Computed values

Compound & Method & Remark & Result \\
\hline
Ta3Au/β-Ga2O3(001) metal-semiconductor junction & r²SCAN & - & interfacial energy -1.11 J m⁻² \\
TeO2(101)/V(110) interface & r²SCAN+rVV10 & the interface didn't stay intact & interlayer distance at the interface 0.95 Å \\
P41212 SiO2(001) on P-1 Ca2V2O7(100) & r²SCAN+rVV10 & - & work of separation W_sep 1.92 J m⁻²; closest atomic contact across the interface 1.65 Å; interface dipole Δ 3.37 eV \\
monoclinic Nb2O5(100) covered by cubic AlAs(110) & r²SCAN+rVV10 & - & work of separation W_sep 0.71 J m⁻²; closest atomic contact across the interface 1.79 Å; interface dipole Δ -0.24 eV \\